| crystal | symmetry | system | functional | remark | change in formation energy at +2% biaxial strain in the (001) plane (charge 0) [meV] |
|---|---|---|---|---|---|
| wurtzite gallium(III) nitride | P6_3mc | Ga_i–B_Ga pair, charge-state-specific ground-state geometry | HSE06 | a charge isn't stable at this strain; not checked against measurements | -574 |